Computed values

crystal; space group; method; calculated smallest direct gap [eV]; calculated Eg (with SOC) [eV]
Sr4Bi2O; I4mm, No. 107; hybrid DFT (HSE06); 1.60; 0.89